Computed values

crystal	case	functional	bond length averaged over the stretching bonds [Å]
α-cristobalite SiO2(101) slab bearing 4.9 single silanols (≡Si-OH) per square nanometer of surface	band of the O-H stretch of weakly hydrogen-bonded OH bonded to Si (the lower in wavenumber of 2 such; one mode per cell) at the reacting site before the step O-H* + Ru(EtCp)(dmpd) → O-Ru(dmpd)* + EtCpH (dmpd = 2,4-dimethylpentadienyl), in-plane cell area of 1.6 nm²	PBEsol	0.984